CsK3V4N8 [P-4m2]
functional: OFR2
remark: doubtful: the cell and its end members may not have kept one structure
mixing energy relative to CsVN₂ and KVN₂ in the Fd3̄m structure: -1.829 meV per atom